Simulation summary

Within LAK on r2SCAN geometries, a Ga atom (with a share of the trapped electrons; neighbours O at 1.86 and 1.87 Å; nearest metal Ga at 2.56 Å; 3.53 Å from the defect) at an O vacancy holding one H (charge -1; as H on metal; the missing O was bonded to 1 Ga and 2 Zn; nearest metals Ga at 1.8 Å, Zn at 2.0 Å, Zn at 2.7 Å, Ga at 3.0 Å and Ga at 3.3 Å) in amorphous InGaZnO4 (cooled at 3 K/ps) (remark: such values missed their lab check; a learned potential made the glass; metals trap two of the electrons, and in HSE06 such forms are almost never as stable as charge +1; includes a lasting rearrangement of the glass) is found to have a quadrupole coupling C_Q of ⁷¹Ga of 51.9 MHz and a field-gradient asymmetry η of 0.47.